First-principles data

| crystal | method | remark | result |
|---|---|---|---|
| cleavage of fluorine from surface-bound MoF₅, with MoF₄ and F both staying adsorbed, on tetragonal MoSi₂(112) terminated by silicon | harmonic transition-state theory on r²SCAN+rVV10//rev-vdW-DF2 | the same calculation in rev-vdW-DF2 missed its lab check on barriers; further bonds break past the saddle | log10 kf(200 °C) in s⁻¹ 9.8; log10 kf(300 °C) in s⁻¹ 10.3; log10 kf(400 °C) in s⁻¹ 10.6; log10 kb (s⁻¹ per site, unit coverages) at 300 °C 1.2; log10 of the reactive sticking coefficient at 300 °C 0.0 |
| the reaction SiO* → O* + Si* on Ru/Si-terminated CsCl-type RuSi(110) | harmonic transition-state theory on rev-vdW-DF2 | this method missed its lab check on barriers; a pose that displaces a surface atom is lower | log10 kf(200 °C) in s⁻¹ 3.4; log10 kf(300 °C) in s⁻¹ 4.9; log10 kf(400 °C) in s⁻¹ 5.9 |